Calculations on CH<sub>3</sub>F adsorbed on the Ni/Si-terminated NiSi(111) surface with r2SCAN+rVV10//rev-vdW-DF2 (remark: the same calculation in rev-vdW-DF2 missed its lab check) yield a surface binding energy of the adsorbate, E<sub>b</sub> (negative if bound) of -0.28 eV and a ΔE<sub>f</sub> (vs. CH<sub>4</sub>(g), HF(g), H<sub>2</sub>(g)) of 0.92 eV.
With HSE06 ΔSCF on r2SCAN+rVV10 geometries, we obtain for a surface O atom (bonded to H and Si, and to Hf of the adsorbate; level with the adsorbate-free surface's top heavy atom; one of 2 alike) beside intact adsorbed HfCl4 on Si(100)(2×1) with 0.5 ML OH and 0.5 ML H paired on each dimer, with OH confined to one side of the row (adsorbate coverage of 0.85 per nm²) (remark: its lab check passed, but had no case like this) an O 1s BE (vs. E<sub>vac</sub> of the adsorbate-free surface, one-point calibration to experiment) of 537.19 eV.
With r2SCAN-D4//ωB97X-D3(BJ), we obtain for the gas-phase dissociative electron attachment e⁻ + TaOCl2 → TaOCl + Cl⁻ (remark: not checked against measurements; a ground state's spin is unsure; lacks the spin-orbit correction) a minimum energy thermochemically required for the reaction at 0 K of 1.84 eV.
With r2SCAN meta-GGA, we obtain for a Ga atom (bonded to 4 O; 3.60 Å from the defect) at an O vacancy (charge +2; the missing O was bonded to 2 In and 1 Ga; nearest metals In at 2.3 Å, In at 2.5 Å, Ga at 3.0 Å, In at 3.2 Å and Ga at 3.4 Å) in a-InGaZnO<sub>4</sub> (remark: such values missed their lab check; a learned potential made the glass) a ⁷¹Ga C_Q of 30.3 MHz and an EFG tensor asymmetry of 0.80.